First-principles data

DFT (PBEsol) predicts that InGa2Al3As6 (Pmm2) has a minimum optical phonon frequency ω_min at the Γ point (imaginary modes negative) of 49.69 1/cm, a direction-averaged lattice contribution to the thermal conductivity at room temperature of 17.84 W/mK and an average lattice thermal conductivity of the isotopically pure crystal at room temperature of 17.93 W/mK. rev-vdW-DF2 predicts that CdI2-type HfS2 (+2.4% [1-100] uniaxial strain) has a minimum optical phonon frequency ω_min at the Γ point (imaginary modes negative) of 141.1 1/cm, a direction-averaged lattice contribution to the thermal conductivity at room temperature of 11.24 W/mK, an in-plane (⊥ c) lattice thermal conductivity at room temperature of 15.27 W/mK, a lattice thermal conductivity parallel to c (300 K) of 3.187 W/mK and an average lattice thermal conductivity of the isotopically pure crystal at room temperature of 11.31 W/mK. DFT (PBEsol) predicts that In5SnSb3Te (P1) (-2.4% uniaxial strain along [010]) has a minimum optical phonon frequency ω_min at the Γ point (imaginary modes negative) of 42.79 1/cm. HSE06 hybrid DFT predicts that Mg4ZnCdS6 (C2/m) has a minimum optical phonon frequency ω_min at the Γ point (imaginary modes negative) of 66.23 1/cm. PET-OMat-S (machine-learned potential) gives Co4CuAgAl2 (Cmmm) a minimum optical phonon frequency ω_min at the Γ point (imaginary modes negative) of -25.19 1/cm. HSE06 hybrid DFT predicts that Fe6SiGe2 (P-62m) (remark: doubtful: the run may have ended in a false, metastable or unconverged electronic or spin state) has a minimum optical phonon frequency ω_min at the Γ point (imaginary modes negative) of -426.6 1/cm. DFT (PBEsol) gives Ge3Si11 (I-4m2) a minimum optical phonon frequency ω_min at the Γ point (imaginary modes negative) of 68.09 1/cm, a direction-averaged lattice contribution to the thermal conductivity at room temperature of 42.78 W/mK, an in-plane (⊥ c) lattice thermal conductivity at room temperature of 52.27 W/mK and an average lattice thermal conductivity of the isotopically pure crystal at room temperature of 46.94 W/mK. DFT-LDA predicts that WC-type ZrTe ((10-10) plane strained biaxially by +1.6%) has a minimum optical phonon frequency ω_min at the Γ point (imaginary modes negative) of 198.9 1/cm. HSE06 hybrid DFT predicts that chalcopyrite CdGeP2 (I-42d) has a minimum optical phonon frequency ω_min at the Γ point (imaginary modes negative) of 66.90 1/cm. DFT (PBEsol) predicts that CdZn2S2Se (R3m) has a minimum optical phonon frequency ω_min at the Γ point (imaginary modes negative) of 38.70 1/cm. PET-OMat-S (machine-learned potential) predicts that BaCdO2 (P3121) has a minimum optical phonon frequency ω_min at the Γ point (imaginary modes negative) of 20.01 1/cm. HSE06 hybrid DFT predicts that MgHfCu4 (F-43m) has a minimum optical phonon frequency ω_min at the Γ point (imaginary modes negative) of 101.3 1/cm. PET-OMat-S (machine-learned potential) gives HfAuAl (P-62m) a minimum optical phonon frequency ω_min at the Γ point (imaginary modes negative) of 73.95 1/cm. r2SCAN meta-GGA gives rhombohedral KNbO3 (R3m) a minimum optical phonon frequency ω_min at the Γ point (imaginary modes negative) of 185.2 1/cm. PET-OMAD-S (machine-learned potential) predicts that Ca2Rh3As (R-3m) has a minimum optical phonon frequency ω_min at the Γ point (imaginary modes negative) of 98.20 1/cm. r2SCAN meta-GGA predicts that FrFeF6 (R-3m) has a minimum optical phonon frequency ω_min at the Γ point (imaginary modes negative) of -36.64 1/cm. MACE-MPA-0 (machine-learned potential) gives ZrWV2 (Fm-3m) a minimum optical phonon frequency ω_min at the Γ point (imaginary modes negative) of 144.5 1/cm. DFT (PBEsol) predicts that LiHfPdIn (F-43m) has a minimum optical phonon frequency ω_min at the Γ point (imaginary modes negative) of 143.3 1/cm, a direction-averaged optical dielectric constant of 20.37, a n∞ (orientational average) of 4.513 and a signed birefringence (nε − nω) of 0.000. r2SCAN meta-GGA predicts that Mg4PdGa (I422) has a minimum optical phonon frequency ω_min at the Γ point (imaginary modes negative) of 117.5 1/cm. EAM (force field) predicts that Ta5Pd2 (I4/mmm) has a minimum optical phonon frequency ω_min at the Γ point (imaginary modes negative) of 61.53 1/cm. PET-MAD-S 1.6 (machine-learned potential) predicts that ordered Sr1.75Ca0.25As (R3m) has a minimum optical phonon frequency ω_min at the Γ point (imaginary modes negative) of 58.15 1/cm. DFT (PBEsol) predicts that RhPtAl2 (Cmmm) (in the RhNiAl2 lattice) has a minimum optical phonon frequency ω_min at the Γ point (imaginary modes negative) of 110.8 1/cm. HSE06 hybrid DFT gives Ba5In (P4/mmm) a minimum optical phonon frequency ω_min at the Γ point (imaginary modes negative) of 21.66 1/cm. PET-MAD-S 1.6 (machine-learned potential) predicts that ordered Ba0.25Ca0.75Ge2 (R32) (-3% [0001] uniaxial strain) has a minimum optical phonon frequency ω_min at the Γ point (imaginary modes negative) of -54.47 1/cm.